Computed values

1. AlF3(s) [R-3c], etch reaction AlF3(s) + 3 NH3(g) → Al(NH2)3(g) + 3 HF(g): RPBE//r²SCAN+rVV10 (remark: only r2SCAN+rVV10 has a lab check's verdict) overall reaction energy, normalised to the number of atoms removed 4.82 eV
2. amorphous-phase HfO2, θ(F) = 6.7 nm⁻², reaction Hf* + 4 F* + 2 SiI4(g) → Hf vacancy + HfF2I2(g) + 2 SiFI3(g) at a top Hf atom (originally bonded to 5 F and 1 O), 1.19 nm² surface cell: ωB97M-V//r²SCAN+rVV10 (remark: r2SCAN+rVV10 missed its lab check on which materials etch; one patch of a glass that a learned potential made; the surface is metastable, as it has a lower form) overall reaction energy, normalised to the number of atoms removed 4.00 eV
3. ZrF4(s) [C2/c], etch reaction ZrF4(s) + 4 HCl(g) → ZrCl4(g) + 4 HF(g): HSE06-D3(BJ)//r²SCAN+rVV10 (remark: only r2SCAN+rVV10 has a lab check's verdict) overall reaction energy, normalised to the number of atoms removed 2.84 eV
4. LaF3(s) [P-3c1], etch reaction LaF3(s) + 3 HCOOH(g) → La(HCOO)3(g) + 3 HF(g): RPBE//r²SCAN+rVV10 (remark: only r2SCAN+rVV10 has a lab check's verdict) overall reaction energy, normalised to the number of atoms removed 2.67 eV
5. bare α-Al2O3(0001), reaction Al* + 3 HCl(g) + TMEDA(g) → Al vacancy holding 3 H + AlCl3(TMEDA)(g) (TMEDA = tetramethylethylenediamine) at a top Al atom (originally bonded to 3 O), 1.37 nm² cell: r²SCAN+rVV10 (remark: not checked against measurements) overall reaction energy, normalised to the number of atoms removed -3.29 eV
6. sixfold-coordinated site on ScF3(100), reaction Sc* + 3 F* + Sn(acac)2(g) → Sc vacancy + ScF2(acac)(g) + SnF(acac)(g) at a top Sc atom (originally bonded to 6 F), 1.62 nm² surface cell: r²SCAN+rVV10 (remark: this method missed its lab check on which materials etch; includes a rearrangement of the surface; the vacancy's form may be peculiar to r2SCAN+rVV10) overall reaction energy, normalised to the number of atoms removed 3.44 eV
7. HfF4(s) [C2/c], etch reaction HfF4(s) + CH3COOH(g) → HfF3(CH3COO)(g) + HF(g): r²SCAN+rVV10 overall reaction energy, normalised to the number of atoms removed 2.78 eV